Calculated properties

At the HSE06 level, the Zn-vacancy pair (Zn_Ga–V_As) in cubic gallium arsenide (minimum-energy configuration at every charge state) shows a (2+/0) charge transition level above the VBM of 0.34 eV, a pressure coefficient of the (+2/0) transition level relative to the valence band maximum of -96 meV/GPa and a linear pressure coefficient of E_CBM − ε(+2/0) of 213 meV/GPa.

At the r2SCAN level, N-site P (P_N) in 2H-aluminum nitride (total magnetic moment 0 μB for q = +4 and 1 μB for q = +3) (remark: it has rearranged away from the named sites; the same atoms are lower as another defect; an unsure charge correction; one charge would lose its carrier to a band; this method missed its lab check) shows a (4+/3+) charge transition level above the VBM of -0.74 eV and a (4+/3+) charge transition level below the CBM of 5.65 eV.

According to HSE06, Ir on Sn's site in rutile SnO2 (space group P42/mnm) (in its lowest form at each charge) (remark: not checked against measurements) has a (+/0) charge transition level above the VBM of 1.74 eV, a pressure coefficient of the (+1/0) transition level relative to the valence band maximum of 7 meV/GPa and a linear pressure coefficient of E_CBM − ε(+1/0) of 48 meV/GPa.

At the HSE06 level, Y-site Cd (Cd_Y) in rhombohedral yttrium oxyfluoride (remark: the host's gap may be too narrow; not checked against measurements) shows a (+/−) charge transition level above the VBM of 1.39 eV and a (+/−) charge transition level below the CBM of 5.25 eV.

At the DD-RSH-CAM level, a H interstitial defect (H_i) in orthorhombic ordered Mg0.5Zn0.5O (space group Pmc21) (atomically ordered alloy) (remark: a lower state may be missing; the host's gap may be too wide; this method missed its lab check) shows a (+/−) charge transition level above the VBM of 5.28 eV and a (+/−) charge transition level below the CBM of 0.45 eV.

According to r2SCAN with HSE06 band edges, O-site As (As_O) in rutile (titanium dioxide) (remark: an unsure finite-size correction; the host's gap is unsure; this method missed its lab check) has a (7+/5+) charge transition level above the VBM of 1.46 eV and a (7+/5+) charge transition level below the CBM of 1.92 eV.

At the DD-PBE0 on r2SCAN geometries level, an extra germanium atom in amorphous SiO2 with an OH content of one group per six Si atoms (mean over the most stable site of each cell) (remark: not checked against measurements; the glass is a bond-switching model) shows a (2+/0) charge transition level above the VBM of 5.00 eV.

At the HISS level, the N-vacancy pair (N_O–V_Ga) in monoclinic gallium(III) oxide (CN(Ga site) = 4 O at 1.84 Å on average, CN(O site) = 3 Ga at 1.87 Å on average, total moment 0 μ_B in the -2 charge state and 1 μ_B in the -3 charge state) (remark: one charge is never the lowest (negative U); the pair isn't bound at some charges; this method missed its lab check) shows a (2−/3−) charge transition level above the VBM of 3.45 eV and a (2−/3−) charge transition level below the CBM of 1.94 eV.

At the HSE06 level, a vacancy on the As sublattice (V_As) in zinc-blende aluminum arsenide (space group F-43m) (total magnetic moment 1 μB for q = 0 and 0 μB for q = -1) (remark: one charge is never the lowest (negative U)) shows a (0/−) charge transition level above the VBM of 1.20 eV and a (0/−) charge transition level below the CBM of 0.88 eV.

According to r2SCAN, the Cl-vacancy pair (Cl_C–V_Si) in 4H-silicon carbide (space group P63mc) (minimum-energy configuration at every charge state) (remark: the spin is unsure; its two charges lie on unlike sites or axes; not checked against measurements) has a (+/0) charge transition level above the VBM of 1.17 eV, a pressure coefficient of the (+1/0) transition level relative to the valence band maximum of 0 meV/GPa and a linear pressure coefficient of E_CBM − ε(+1/0) of 2 meV/GPa.

According to DD-r2SCAN, Mg on Ge's site in α-quartz GeO2 (space group P3121) (net spin 0 μB at charge 0 and 1 μB at charge -1, in a metastable form at charge 0) (remark: it has rearranged away from the named sites) has a (0/−) charge transition level above the VBM of 2.85 eV and a (0/−) charge transition level below the CBM of 4.97 eV.

At the DD-PBE0 on r2SCAN geometries level, an added Sn atom in hydrogenated amorphous silicon carbide with 42% H (SiC:H) (mean over the most stable site of each cell) (remark: not checked against measurements; the glass is a bond-switching model) shows a (2+/+) charge transition level above the VBM of 0.72 eV and a (+/0) charge transition level above the VBM of 0.89 eV.